DFT results

α-In2Se3-type monolayer of Ga2Se3 at the transition state of uniform reversal with its dipole like the polar form's, the polar form is taken with its fourfold metal below and sixfold above, in an applied vertical field D/ε0, positive upward, atoms held fixed by r²SCAN+rVV10 (remark: not checked against measurements) → energy difference from the polar phase in an applied field of 2 V/nm 32.24 meV per 5-atom cell
α-In2Se3-type monolayer of In2Se3 at the transition state of uniform reversal with its dipole like the polar form's, the polar form is taken with its fourfold metal below and sixfold above, in an applied vertical field D/ε0, positive upward, atoms held fixed by DFT-LDA (remark: not checked against measurements) → energy difference from the polar phase in an applied field of 2 V/nm 33.47 meV per 5-atom cell